Calculated properties

- zinc-blende-type GaN alloyed with Ca and Sn at cation fractions of 16.7% and 16.7%, respectively, stress-free, one quasi-random Ga32Ca8Sn8N48 cell: r2SCAN+rVV10 mean Bader charge of Ga 1.62 e, mean Bader charge of Sn 1.97 e, mean Bader charge of Ca 1.45 e, mean Bader charge of N -1.65 e
- (Mg, Sn)-codoped GaN in the rocksalt structure (8.33% and 8.33% of cation sites, respectively), stress-free, one quasi-random Ga40Mg4Sn4N48 cell: r2SCAN+rVV10 mean Bader charge of Ga 1.75 e, mean Bader charge of Sn 2.24 e, mean Bader charge of Mg 1.73 e, mean Bader charge of N -1.78 e
- P21/c Hf₀.₅Zr₀.₅O₂ with 6.25% of the cations replaced by Ga and 6.25% by P, stress-free, one quasi-random Hf14Zr14Ga2P2O64 cell: r2SCAN+rVV10 mean Bader charge of Ga 2.02 e, mean Bader charge of Hf 2.73 e, mean Bader charge of Zr 2.68 e, mean Bader charge of P 3.87 e, mean Bader charge of O -1.37 e